Simulation summary

crystal, case, functional, remark, result
AlN(000-1) under H coverage, "reaction GaCl(g) + H* → GaHCl* (insertion in a surface bond) at a surface N atom, three in four outer atoms covered by H, A = 1.00 nm²", transition-state theory on RPBE//r²SCAN+rVV10, not checked against measurements, log10(r/s⁻¹) per free site from the gas at 1 Torr and 1100 °C -1.2; log10(r/s⁻¹) per free site from the gas at 1 Torr and 1350 °C -0.5; log10(r/s⁻¹) per free site from the gas at 1 Torr and 1600 °C 0.0; log10 of the first-order rate constant in s⁻¹ for barrier crossing from the adsorbed state at 1100 °C 7.0; log10 of the first-order rate constant in s⁻¹ for barrier crossing from the adsorbed state at 1350 °C 8.0; log10 of the first-order rate constant in s⁻¹ for barrier crossing from the adsorbed state at 1600 °C 8.6
H-terminated Ge(110) (one H per surface Ge atom), "etch step (*Ge)(*GeH)2Ge(OCH3) + HF(g) → (*Ge)(*GeH)GeF(OCH3) + *GeH2 (HF breaking the Ge-Ge chain bond), lateral cell size: 1.36 nm²", transition-state theory on r²SCAN+rVV10, this method missed its lab check on barriers, log10(r/s⁻¹) for barrier crossing per vacant site from the gas at 1 Torr and 25 °C -23.0; log10(r/s⁻¹) for barrier crossing per vacant site from the gas at 1 Torr and 250 °C -11.9; log10(r/s⁻¹) for barrier crossing per vacant site from the gas at 1 Torr and 600 °C -5.8; base-10 logarithm of the first-order rate constant in s⁻¹ for reaction of the adsorbed reactant at 25 °C -21.1; base-10 logarithm of the first-order rate constant in s⁻¹ for reaction of the adsorbed reactant at 250 °C -6.6; base-10 logarithm of the first-order rate constant in s⁻¹ for reaction of the adsorbed reactant at 600 °C 1.2
α-cristobalite SiO2(101) surface with 4.9 single silanol groups/nm², "reaction Ge-O-H* + AlMe3 → Ge-O-AlMe2* + CH4 (next cycle's ligand exchange; following O-H* + GeCl4 → O-GeCl3* + HCl and then O-GeCl3* + H2O → O-GeCl2(OH)* + HCl and then O-GeCl2(OH)* + H2O → O-GeCl(OH)2* + HCl and then O-GeCl(OH)2* + H2O → O-Ge(OH)3* + HCl; the grafted Ge is bonded to one O of the surface), computational cell spanning 1.63 nm^2", transition-state theory on rev-vdW-DF2//r²SCAN+rVV10, r2SCAN+rVV10 missed its lab check on barriers, log10(r/s⁻¹) per free site from the gas at 1 Torr and 400 °C 4.5; log10 of the first-order rate constant in s⁻¹ for barrier crossing from the adsorbed state at 100 °C 7.6; log10 of the first-order rate constant in s⁻¹ for barrier crossing from the adsorbed state at 200 °C 8.8; log10 of the first-order rate constant in s⁻¹ for barrier crossing from the adsorbed state at 300 °C 9.6; log10 of the first-order rate constant in s⁻¹ for barrier crossing from the adsorbed state at 400 °C 10.1
(100) silicon with a 2×1 dimer reconstruction and every dimer atom singly H-terminated, "etch step (*Si)2(*SiH)Si• + SF4(g) → (*Si)2(*SiH)SiF + SF3(g) (the dangling bond taking F from SF4), lateral cell size: 1.18 nm²", transition-state theory on RPBE//r²SCAN+rVV10, r2SCAN+rVV10 missed its lab check on barriers; semilocal DFT tends to lower or remove radicals' barriers, log10(r/s⁻¹) for barrier crossing per vacant site from the gas at 1 Torr and 25 °C -6.5; log10(r/s⁻¹) for barrier crossing per vacant site from the gas at 1 Torr and 250 °C -3.0; log10(r/s⁻¹) for barrier crossing per vacant site from the gas at 1 Torr and 600 °C -0.8
bare (0001) surface of α-Al2O3, "etch step CF4(g) → CF2 (on 1 O) + 2 F (each on 1 Al), with the surface's O-Al formed, and O-Al parted (CF4 breaking its C-F bond), in-plane supercell area: 1.37 nm2", transition-state theory on r²SCAN+rVV10, not checked against measurements, "log10(rate/s⁻¹) per free site, from the gas at 1 Torr and 25 °C -19.8; log10(rate/s⁻¹) per free site, from the gas at 1 Torr and 250 °C -10.4; log10(rate/s⁻¹) per free site, from the gas at 1 Torr and 600 °C -5.2; log10 of the first-order rate constant in s⁻¹ for reaction of the adsorbed reactant at 25 °C -16.1; log10 of the first-order rate constant in s⁻¹ for reaction of the adsorbed reactant at 250 °C -3.9; log10 of the first-order rate constant in s⁻¹ for reaction of the adsorbed reactant at 600 °C 2.7"
H-covered 4H-SiC(11-20), "reaction SiH2Cl2(g) + H* → SiH2Cl* + HCl(g) (exchange with a surface group; the molecule's Si atom gives one of its own H atoms to the leaving group, and takes the surface's) at a surface Si atom, 1.07 nm² cell", transition-state theory on HSE06-D3(BJ)//r²SCAN+rVV10, not checked against measurements; a lower path may exist, log10(r/s⁻¹) per free site from the gas at 1 Torr and 1100 °C -4.6; log10(r/s⁻¹) per free site from the gas at 1 Torr and 1350 °C -3.3; log10(r/s⁻¹) per free site from the gas at 1 Torr and 1600 °C -2.3; log10 of the first-order rate constant in s⁻¹ for barrier crossing from the adsorbed state at 1100 °C 4.3
Cl/Si0.5Ge0.5(100)-(2×1) at a coverage of one Cl on each dimer atom, "etch step (*Si)2(*SiCl)GeCl + HCl(g) → (*Si)(*SiCl)GeCl2 + *SiH (HCl breaking the Ge-Si back bond), fourfold-coordinated Ge, initially 2.16 Å from Cl and 2.40/2.41/2.46 Å from its Si neighbors, 2.41 Å bond dissociates, 1.22 nm² simulation cell", transition-state theory on HSE06-D3(BJ)//r²SCAN+rVV10, r2SCAN+rVV10 missed its lab check on barriers; a lower path may exist; one random arrangement of the alloy, log10(r/s⁻¹) for barrier crossing per vacant site from the gas at 1 Torr and 25 °C -27.8; log10(r/s⁻¹) for barrier crossing per vacant site from the gas at 1 Torr and 250 °C -14.6; log10(r/s⁻¹) for barrier crossing per vacant site from the gas at 1 Torr and 600 °C -7.4; base-10 logarithm of the first-order rate constant in s⁻¹ for reaction of the adsorbed reactant at 25 °C -21.6; base-10 logarithm of the first-order rate constant in s⁻¹ for reaction of the adsorbed reactant at 250 °C -7.5
otherwise clean InP(111)A 2×2 surface, "reaction AsH3(g) + Cl* → AsH2* + HCl(g) (exchange with a surface group; the molecule's H atom bonds to the surface group's Cl atom, and the rest of the molecule stays on the surface) at a surface In atom, next to an H-covered P atom, in-plane cell area 1.80 nm²", transition-state theory on ωB97M-V//r²SCAN+rVV10, not checked against measurements; the barrier may be largely the molecule's release from another site; the products lie above the transition state; the saddle may be that of another motion, "log10(rate/s⁻¹) per free site from the gas at 1 Torr, 400 °C -1.8; log10(rate/s⁻¹) per free site from the gas at 1 Torr, 550 °C -0.9; log10(rate/s⁻¹) per free site from the gas at 1 Torr, 700 °C -0.2; log₁₀ of the first-order rate constant for reaction from the adsorbed state, in s⁻¹, at 400 °C 4.4; log₁₀ of the first-order rate constant for reaction from the adsorbed state, in s⁻¹, at 550 °C 5.9; log₁₀ of the first-order rate constant for reaction from the adsorbed state, in s⁻¹, at 700 °C 7.0"
clean GaSb(110), "reaction H2Se(g) → SeH* + H* (dissociative adsorption; SeH goes to the Ga atom and H to the Sb atom) at two bonded surface atoms (bare Ga and bare Sb), 1.58 nm² cell", transition-state theory on rev-vdW-DF2//r²SCAN+rVV10, r2SCAN+rVV10 missed its lab check on barriers, "log10(rate/s⁻¹) per free site from the gas at 1 Torr, 400 °C 1.2; log10(rate/s⁻¹) per free site from the gas at 1 Torr, 550 °C 1.5; log10(rate/s⁻¹) per free site from the gas at 1 Torr, 700 °C 1.6; log₁₀ of the first-order rate constant for reaction from the adsorbed state, in s⁻¹, at 400 °C 7.1; log₁₀ of the first-order rate constant for reaction from the adsorbed state, in s⁻¹, at 550 °C 8.2; log₁₀ of the first-order rate constant for reaction from the adsorbed state, in s⁻¹, at 700 °C 8.9"
"β-Si3N4(0001) (θ_F = 6.0 nm⁻², θ_NH = 6.0 nm⁻²)", "ligand transfer F* + SiCl3(CH3) → Cl* + SiFCl2(CH3), which hands Cl to a top Si atom (originally bonded to 3 N and 1 F), in-plane supercell area: 1.50 nm2", transition-state theory on RPBE//r²SCAN+rVV10, r2SCAN+rVV10 missed its lab check on barriers, "log10(rate/s⁻¹) per free site, from the gas at 1 Torr and 150 °C -38.1; log10(rate/s⁻¹) per free site, from the gas at 1 Torr and 250 °C -30.8; log10(rate/s⁻¹) per free site, from the gas at 1 Torr and 350 °C -25.8"
clean InAs(111)B-2×2, "reaction Zn(C2H5)2(g) → ZnC2H5* + C2H5* (dissociative adsorption) at two atoms of one trimer (bare As and bare As), 1.92 nm² cell", transition-state theory on rev-vdW-DF2//r²SCAN+rVV10, r2SCAN+rVV10 missed its lab check on barriers, "log10(rate/s⁻¹) per free site from the gas at 1 Torr, 400 °C -2.1; log10(rate/s⁻¹) per free site from the gas at 1 Torr, 550 °C -1.6; log10(rate/s⁻¹) per free site from the gas at 1 Torr, 700 °C -1.2; log₁₀ of the first-order rate constant for reaction from the adsorbed state, in s⁻¹, at 400 °C 6.7; log₁₀ of the first-order rate constant for reaction from the adsorbed state, in s⁻¹, at 550 °C 7.7; log₁₀ of the first-order rate constant for reaction from the adsorbed state, in s⁻¹, at 700 °C 8.5"
θ-TaN(0001) terminated by a full layer of NH at the sites of the next N layer, "reaction N-Ta(NtBu)(NEt2)2* + H → N-Ta(NtBu)(NEt2)* + HNEt2 (ligand's removal by a hydrogen atom; following N-H* + Ta(NtBu)(NEt2)3 → N-Ta(NtBu)(NEt2)2* + HNEt2; the grafted Ta is bonded to one N of the surface), 0.89 nm² simulation cell", transition-state theory on RPBE//r²SCAN+rVV10, not checked against measurements; its electronic state is in doubt, "log10(rate/s⁻¹) per free site from the gas at 1 Torr, 400 °C 3.1; log₁₀ of the first-order rate constant for reaction from the adsorbed state, in s⁻¹, at 100 °C 1.1; log₁₀ of the first-order rate constant for reaction from the adsorbed state, in s⁻¹, at 200 °C 3.7; log₁₀ of the first-order rate constant for reaction from the adsorbed state, in s⁻¹, at 300 °C 5.4; log₁₀ of the first-order rate constant for reaction from the adsorbed state, in s⁻¹, at 400 °C 6.6"
bare (110) facet of GaP, "etch step CHF3(g) → CHF2 (on 1 P) + F (on 1 Ga) (CHF3 breaking its C-F bond), in-plane supercell area: 1.25 nm2", transition-state theory on RPBE//r²SCAN+rVV10, not checked against measurements, "log10(rate/s⁻¹) per free site, from the gas at 1 Torr and 25 °C -27.0; log10(rate/s⁻¹) per free site, from the gas at 1 Torr and 250 °C -14.7; log10(rate/s⁻¹) per free site, from the gas at 1 Torr and 600 °C -8.0"
diamond(100)-(2×1) with 1 F per dimer carbon (2 per dimer), "etch step (*C)2(*CF)CF + HF(g) → (*C)(*CF)CF2 + *CH (HF breaking the C-C back bond), lateral cell size: 1.01 nm²", transition-state theory on HSE06-D3(BJ)//r²SCAN+rVV10 with a CCSD(T) cluster correction, r2SCAN+rVV10 missed its lab check on barriers, log10(r/s⁻¹) for barrier crossing per vacant site from the gas at 1 Torr and 25 °C -123.5; log10(r/s⁻¹) for barrier crossing per vacant site from the gas at 1 Torr and 250 °C -69.4; log10(r/s⁻¹) for barrier crossing per vacant site from the gas at 1 Torr and 600 °C -40.6
"Ge(001)-(2×1):H surface, apart from the reacting sites", "reaction Si3H8(g) → Si2H5* + SiH3* (dissociative adsorption; Si2H5 goes to the Ge atom and SiH3 to the Sn atom) at the two atoms of one dimer (bare Ge and bare Sn), 2.56 nm² simulation cell", transition-state theory on RPBE//r²SCAN+rVV10, r2SCAN+rVV10 missed its lab check on barriers; one fragment hasn't reached its own site, "log10(rate/s⁻¹) per free site from the gas at 1 Torr, 300 °C -8.8; log10(rate/s⁻¹) per free site from the gas at 1 Torr, 400 °C -7.5; log10(rate/s⁻¹) per free site from the gas at 1 Torr, 500 °C -6.5"
bare Ni(100), "etch step CF4(g) → CF3 (on 3 Ni) + F (on 2 Ni) (CF4 breaking its C-F bond), 0.96 nm² cell", transition-state theory on r²SCAN+rVV10, not checked against measurements, "log10(rate/s⁻¹) per free site, from the gas at 1 Torr and 25 °C -16.1; log10(rate/s⁻¹) per free site, from the gas at 1 Torr and 250 °C -7.5; log10(rate/s⁻¹) per free site, from the gas at 1 Torr and 600 °C -2.7; log10 of the first-order rate constant in s⁻¹ for reaction of the adsorbed reactant at 25 °C -9.6; log10 of the first-order rate constant in s⁻¹ for reaction of the adsorbed reactant at 250 °C 0.2"
hydroxylated rutile SnO2(110) with 4.7 on-top OH and 4.7 bridging OH per square nanometre, "reaction O-SnCl3* + H2O → O-SnCl2(OH)* + HCl (co-reactant's ligand exchange; following O-H* + SnCl4 → O-SnCl3* + HCl; the grafted Sn is bonded to one O and one OH of the surface), 1.29 nm² simulation cell", transition-state theory on HSE06-D3(BJ)//r²SCAN+rVV10, r2SCAN+rVV10 missed its lab check on barriers; sensitive to the slab's thickness; the products lie above the transition state, "log10(rate/s⁻¹) per free site from the gas at 1 Torr, 100 °C -3.7; log10(rate/s⁻¹) per free site from the gas at 1 Torr, 200 °C -2.6; log10(rate/s⁻¹) per free site from the gas at 1 Torr, 300 °C -1.8; log10(rate/s⁻¹) per free site from the gas at 1 Torr, 400 °C -1.3; log₁₀ of the first-order rate constant for reaction from the adsorbed state, in s⁻¹, at 100 °C 0.4; log₁₀ of the first-order rate constant for reaction from the adsorbed state, in s⁻¹, at 200 °C 3.1"
clean AlAs(001) in its c(4×4)-β reconstruction, "reaction PH3(g) → PH2* + H* (dissociative adsorption) at the two atoms of one dimer (bare As and bare As), middle dimer of its block, 1.28 nm² cell", transition-state theory on HSE06-D3(BJ)//r²SCAN+rVV10, r2SCAN+rVV10 missed its lab check on barriers, log10(r/s⁻¹) per free site from the gas at 1 Torr and 400 °C -8.8; log10(r/s⁻¹) per free site from the gas at 1 Torr and 550 °C -6.6; log10(r/s⁻¹) per free site from the gas at 1 Torr and 700 °C -5.0; log10 of the first-order rate constant in s⁻¹ for barrier crossing from the adsorbed state at 400 °C -2.0; log10 of the first-order rate constant in s⁻¹ for barrier crossing from the adsorbed state at 550 °C 0.5; log10 of the first-order rate constant in s⁻¹ for barrier crossing from the adsorbed state at 700 °C 2.3
clean bixbyite-type In2O3(111), "etch step *In + *OH + HF(g) → *In-F + H2O(g) (HF turning OH into H2O; once the site has reacted with 1 HF), lateral cell size: 1.78 nm²", transition-state theory on rev-vdW-DF2//r²SCAN+rVV10, not checked against measurements; the barrier may be largely the molecule's release from another site, log10(r/s⁻¹) for barrier crossing per vacant site from the gas at 1 Torr and 250 °C 2.4; log10(r/s⁻¹) for barrier crossing per vacant site from the gas at 1 Torr and 600 °C 3.1; base-10 logarithm of the first-order rate constant in s⁻¹ for reaction of the adsorbed reactant at 25 °C -5.3; base-10 logarithm of the first-order rate constant in s⁻¹ for reaction of the adsorbed reactant at 250 °C 3.1; base-10 logarithm of the first-order rate constant in s⁻¹ for reaction of the adsorbed reactant at 600 °C 7.7
LiF (100), "ligand transfer F* + SiH2Cl2 → Cl* + SiH2FCl, which hands Cl to a top Li atom (originally bonded to 5 F), in-plane supercell area: 1.18 nm2", transition-state theory on RPBE//r²SCAN+rVV10, r2SCAN+rVV10 missed its lab check on barriers; a higher saddle may lie on the way; a lower path may exist; the saddle may be that of another motion, "log10(rate/s⁻¹) per free site, from the gas at 1 Torr and 150 °C -14.9; log10(rate/s⁻¹) per free site, from the gas at 1 Torr and 250 °C -11.8; log10(rate/s⁻¹) per free site, from the gas at 1 Torr and 350 °C -9.7"
bare ZnS(110) (zinc-blende phase), "etch step CH3F(g) → CH3 (on 1 S) + F (on 1 Zn) (CH3F breaking its C-F bond), in-plane supercell area: 1.22 nm2", transition-state theory on HSE06-D3(BJ)//r²SCAN+rVV10, not checked against measurements, "log10(rate/s⁻¹) per free site, from the gas at 1 Torr and 25 °C -13.7; log10(rate/s⁻¹) per free site, from the gas at 1 Torr and 250 °C -7.1; log10(rate/s⁻¹) per free site, from the gas at 1 Torr and 600 °C -3.3; log10 of the first-order rate constant in s⁻¹ for reaction of the adsorbed reactant at 25 °C -9.9; log10 of the first-order rate constant in s⁻¹ for reaction of the adsorbed reactant at 250 °C -0.9; log10 of the first-order rate constant in s⁻¹ for reaction of the adsorbed reactant at 600 °C 4.0"
clean (001) facet of monoclinic WO3, "reaction NH3 → NH2* + H* (dissociative adsorption), 1.08 nm² simulation cell", transition-state theory on HSE06-D3(BJ)//r²SCAN+rVV10, r2SCAN+rVV10 missed its lab check on barriers; the saddle may be that of another motion, "log10(rate/s⁻¹) per free site from the gas at 1 Torr, 400 °C -4.1; log₁₀ of the first-order rate constant for reaction from the adsorbed state, in s⁻¹, at 100 °C -15.2; log₁₀ of the first-order rate constant for reaction from the adsorbed state, in s⁻¹, at 200 °C -9.2; log₁₀ of the first-order rate constant for reaction from the adsorbed state, in s⁻¹, at 300 °C -5.3; log₁₀ of the first-order rate constant for reaction from the adsorbed state, in s⁻¹, at 400 °C -2.5"
unpassivated GaAs(110) surface, "etch step *Ga + *AsH2 + HBr(g) → *Ga-Br + AsH3(g) (HBr turning AsH2 into AsH3; once the site has reacted with 2 HBr), lateral cell size: 1.35 nm²", transition-state theory on HSE06-D3(BJ)//r²SCAN+rVV10, not checked against measurements; the barrier may be largely the molecule's release from another site, log10(r/s⁻¹) for barrier crossing per vacant site from the gas at 1 Torr and 600 °C 4.0; base-10 logarithm of the first-order rate constant in s⁻¹ for reaction of the adsorbed reactant at 25 °C 4.9; base-10 logarithm of the first-order rate constant in s⁻¹ for reaction of the adsorbed reactant at 250 °C 8.0; base-10 logarithm of the first-order rate constant in s⁻¹ for reaction of the adsorbed reactant at 600 °C 9.7